First-principles data

[PBEsol] CaBaAsF, (101) slab, with a thickness of about 8 Å, orientation given in the ordered crystal's own axes: ionisation energy = 3.45 eV